First-principles data

Ba2Mg2Sb2O (P63/mmc) was studied in PET-OMat-S (machine-learned potential), where its bulk elastic modulus equals 39 GPa.
Within r2SCAN+rVV10, CaGe2P2 (C2/m) is found to have an atomic volume of 20.4 Å3/atom.
Within r2SCAN+rVV10, Pb5SnS5Te (P3m1) (-3% (11-20) biaxial strain) is found to have a softest optical mode frequency at q = 0 (negative if unstable) of 22.39 cm⁻¹.
PdNiSn4 (P4/mmm) was studied in DFT-r2SCAN, where its unit-cell edge length a equals 4.477 Å, its lattice constant c equals 6.418 Å, its D_calc equals 8.262 g/cc, its average nearest-neighbor distance equals 2.732 Å, its shortest Ni–neighbor distance in the first coordination shell equals 2.721 Å and its maximum distance from Ni to its first-shell neighbors equals 2.721 Å.
Mg4Cd2TeSe5 (P1) was studied in WC, where its CBM effective mass equals 0.16 mₑ.
CsClF (I4/mmm) was studied in SevenNet-0 (machine-learned potential), where its G_H equals 4.01 GPa, its Young's modulus (Voigt–Reuss–Hill average) equals 11.01 GPa, its elastic stiffness constant C11 equals 20.08 GPa, its elastic stiffness constant C12 equals 10.27 GPa, its elastic stiffness constant C13 equals 9.29 GPa and its elastic stiffness constant C33 equals 32.26 GPa.
MgAl2Te4 (P-42m) was studied in PET-OMat-S (machine-learned potential) (remark: without LO-TO splitting), where its ω_max(Γ) equals 349 cm⁻¹.
V3CrRu4 (Im-3m) was studied in PBEsol+DMFT, where its max. long-lived d moment (PM state) equals 2.509 μ_B and its max. instantaneous d moment equals 3.042 μ_B.